Task: estimate the r2SCAN result for O1 Sc6 Sn2 (Fm3̄m, No. 225).
Answer: reflectance (450 nm) 41 %, reflectance (550 nm) 40 %, reflectance (633 nm) 38 % and reflectance (650 nm) 36 %

Q: What does r2SCAN give for Co1 Si1 W1 (Pnma, No. 62)?
A: The field gradient Vzz (W) is 10.8 ×10²¹ V/m², the field gradient's asymmetry (W) is 0.95, the field gradient Vzz (Co) is 1.07 ×10²¹ V/m², the field gradient's asymmetry (Co) is 0.73, the quadrupole coupling size (Co) is 10.9 MHz and the highest NQR line (Co) is 2.20 MHz.

Q: What does HSE06 give for Gd2 O5 Pt1 Ra1 (P4/mbm, No. 127)?
A: The calculated band gap is 4.05 eV.

Task: estimate the r2SCAN+rVV10 result for Au1 Cu1 F5 (C2/c, No. 15) (remark: elastically unstable).
Answer: elastic constant (C11) 39.2 GPa, elastic constant (C12) 18.2 GPa, elastic constant (C13) 35.7 GPa, elastic constant (C22) 44.3 GPa, elastic constant (C23) 40.4 GPa and elastic constant (C33) 104 GPa

Task: estimate the r2SCAN result for La2 Pd3 Sn2 (C2/m, No. 12).
Answer: electrons per atom (filled shells, La 5d) 2.1, band centre from the Fermi level (filled shells, La 5d) -2.13 eV, electrons per atom (filled shells, La 4f) 0.2, band centre from the Fermi level (filled shells, La 4f) -1.76 eV, electrons per atom (filled shells, Pd 4d) 9.3 and band centre from the Fermi level (filled shells, Pd 4d) -3.03 eV

Task: estimate the r2SCAN+rVV10 result for Se1 Sr2 Te1 (R3̄m, No. 166).
Answer: mean Bader basin volume (Sr) 20.1 Å³, mean Bader basin volume (Te) 51.0 Å³ and mean Bader basin volume (Se) 43.2 Å³

Q: What does r2SCAN give for SrAgSn (Pnma)?
A: The reflectance (450 nm) is 51 %, the reflectance (550 nm) is 52 %, the reflectance (633 nm) is 43 % and the reflectance (650 nm) is 41 %.

Q: What does r2SCAN+rVV10 shifted to the HSE06 gap give for Br5 Li3 Rb2 (C2/m, No. 12)?
A: The onset of direct absorption at 1 per μm is 5.80 eV, the calculated onset above band gap is 0.09 eV, the onset of direct absorption at 10 per μm is 6.68 eV, the direct absorption at 589 nm is 0.00 per μm and the efficiency of an ideal solar cell 0.5 μm thick by direct absorption is 0.0 %.